When neutral V_O in La4MnOSe6 (space group P6_3mc) (O-rich growth conditions) is calculated with DFT (r2SCAN), the unrelaxed defect formation energy is 6.96 eV and the net moment change is 0.0 Bohr magnetons.

We ran DFT (r2SCAN) on neutral V_O in ordered Ge0.25Si0.75O2 (space group P3_221) (6c position, (x, y, z) = (0.06, 0.85, 0.56), oxygen-rich environment) and found that its unrelaxed defect formation energy is 5.51 eV and its net moment change is 0.0 Bohr magnetons.